Computed values

formula & symmetry & system & theory & remark & electron affinity χ [eV] \\
\hline
Ag5Hg4P8Cl5 (001) surface & C2/m & terminated by half a layer of Ag over 2 Cl, from the bulk band edges & DFT-HSE06 & - & 4.80 \\
monoclinic FeNbO4 (011) surface & P2/c & terminated by O over Fe, from the bulk band edges & DFT-HSE06 & - & 3.91 \\
BaSnF6 (14-50) surface & R-3 & terminated by F (out of BaSnF2) over half a layer of F, half a layer of F, BaSnF (out of BaSnF2) and 2 F, from the bulk band edges & DFT-r2SCAN & - & 3.63 \\
Li2Sn(OH)6 (001) surface & P21/c & terminated by H over O, from the bulk band edges & DFT-HSE06 & - & 1.53 \\
ScVPt2Sn2 (011) surface & Pmn21 & terminated by Sn over ScPtSn, from the bulk band edges & DFT-HSE06 & - & 3.82 \\
PrPS4 & I41/acd & (101) surface, ending in 3 S over 2 S, from the bulk band edges & DFT-HSE06 & 4f levels left out & 3.24 \\
parakeldyshite (Na2ZrSi2O7) & - & (110)-oriented surface, terminated by O over Na, from the bulk band edges & DFT-r2SCAN & - & 1.00 \\
Mg2Sn2As3P & C2 & (100) surface, ending in half a plane of As over MgSn, from the bulk band edges & r2SCAN+rVV10 & - & 4.24 \\
In2AlP3 (116) surface & I-4m2 & terminated by In2AlP3 over In2AlP3, from the bulk band edges & DFT-HSE06 & - & 3.61 \\
Cs4MnAs2S8 (010) surface & P-1 & terminated by Cs over 2 S, from the bulk band edges & DFT-HSE06 & - & 1.74 \\
BeSnAsP (001) surface & Cc & terminated by half a layer of AsP over BeSn, from the bulk band edges & DFT-HSE06 & - & 4.11 \\
Tl4SrMn3F12 (100) surface & Im-3m & terminated by F over Tl4F2, from the bulk band edges & r2SCAN+U & - & 2.17 \\